First-principles data

- 5-layer stack of WSe2 in AbA BcB CaC AcA CbC stacking, sites lettered from the bottom, anions in capitals: r²SCAN+rVV10 a (constrained to the monolayer lattice constant a_ML) 3.303 angstrom
- 5-layer stack of MoS2 in AbA BcB AbA BcB CbC stacking, sites lettered from the bottom, anions in capitals: r²SCAN+rVV10 a (constrained to the monolayer lattice constant a_ML) 3.171 angstrom
- a 5-layer stack of BN in Ab Bc Ca Ac Cb stacking, sites lettered from the bottom, anions in capitals: LDA (remark: not checked against measurements) a (constrained to the monolayer lattice constant a_ML) 2.489 angstrom, potential step ΔV (upper minus lower vacuum) 449.7 mV, 2D polarization P_z (+z upward, normal to the layers) 3.982 pC/m
- 5-layer stack of WS2 in AbA BaB AcA CaC AcA stacking, sites lettered from the bottom, anions in capitals: rev-vdW-DF2 (remark: not checked against measurements) a (constrained to the monolayer lattice constant a_ML) 3.170 angstrom, E_b per interface 22.79 meV Å⁻², potential step ΔV (upper minus lower vacuum) -61.3 mV, 2D polarization P_z (+z upward, normal to the layers) -0.543 pC/m
- 4-layer stack of H-MoTe2 in AbA CaC AbA BaB stacking, sites lettered from the bottom, anions in capitals: r²SCAN+rVV10 a (constrained to the monolayer lattice constant a_ML) 3.536 angstrom
- a stack of MoSe2, MoSe2 and WSe2 (bottom to top) in AbA CaC BcB stacking, sites lettered from the bottom, anions in capitals, strained to a common lattice: rev-vdW-DF2 (remark: not checked against measurements) in-plane lattice parameter a 3.296 angstrom, E_b per interface 22.59 meV Å⁻², potential step ΔV (upper minus lower vacuum) 149.5 mV, 2D polarization P_z (+z upward, normal to the layers) 1.324 pC/m
- a 3-layer stack of MoSe2 in AbA BcB AbA stacking, sites lettered from the bottom, anions in capitals: r²SCAN+rVV10 a (constrained to the monolayer lattice constant a_ML) 3.302 angstrom, potential step ΔV (upper minus lower vacuum) 0.0 mV, 2D polarization P_z (+z upward, normal to the layers) 0.000 pC/m
- parallel bilayer InSe sliding from the AbbA BccB to the AbbA CaaC configuration, under a vertical pressure of 4 GPa, sites lettered from the bottom, anions in capitals: r²SCAN+rVV10 (remark: not checked against measurements) a (constrained to the monolayer lattice constant a_ML) 4.005 angstrom, change in the electrostatic potential step (top vacuum minus bottom vacuum) 11.7 mV, switchable 2D polarisation (half the magnitude of the change in vertical dipole per unit area) 0.052 pC/m, barrier height along the sliding path 63.75 meV per unit cell, interlayer sliding barrier per unit area 4.589 meV Å⁻², ideal interlayer shear strength 991 MPa